First-principles data

V_O + S near the interface of a-Al$_2$O$_3$ on a-InGaZnO$_4$, 0.4 Å into the a-Al$_2$O$_3$ from interface 2
functional: HISS
remark: one site in one model; a metastable level in HSE06; the defect moves or rebonds away from this site; includes a wider rearrangement of the stack; its depth differs with its charge; the same calculation in HSE06 missed its lab check
transition level above valence band of amorphous InGaZnO4 (+4/+3): 2.47 eV

interstitial H near the interface of amorphous SiO2 on amorphous InGaZnO4, 0.9 Å into the amorphous InGaZnO4 from interface 1, bonded to 1 O at charge +1, bonded to 2 Ga at charge -1
functional: HISS
remark: one site in one model; one charge is only metastable; the glass itself may hold the carrier; the same calculation in HSE06 missed its lab check
transition level above valence band of amorphous InGaZnO4 (+1/-1): 4.43 eV

oxygen interstitial near the heterointerface of an amorphous HfO$_2$ film on amorphous InGaZnO$_4$, 0.5 Å into the amorphous HfO2 from interface 1, bonded to 1 Hf + 1 O + 1 Zn at charge 0, bonded to 1 Hf + 1 In + 1 Zn at charge -2
functional: HSE
remark: one site in one model; a metastable level; includes a wider rearrangement of the stack; not converged with the cell's size; its depth differs with its charge; this method missed its lab check
transition level above valence band of amorphous InGaZnO4 (-1/-2): 1.37 eV
transition level below conduction band of amorphous InGaZnO4 (-1/-2): 1.26 eV
transition level above valence band of amorphous HfO2 (-1/-2): 1.09 eV
transition level below conduction band of amorphous HfO2 (-1/-2): 4.47 eV